First-principles data

[r²SCAN+rVV10] AlMe2Cl adsorbed on a free monolayer of WS2, not dissociated, surface concentration 0.72E14 cm-2: length of the shortest adsorbate-to-surface Al-S bond = 2.80 Å, largest change in Al-Cl bond length on adsorption = 0.023 Å
[r²SCAN+rVV10] AlMe2Cl adsorbed on a free monolayer of MoS2, with one top S in 16 missing, not dissociated, surface concentration 0.72E14 cm-2: length of the shortest adsorbate-to-surface Al-S bond = 2.63 Å, largest change in Al-Cl bond length on adsorption = 0.039 Å, largest change in Al-C bond length on adsorption = 0.011 Å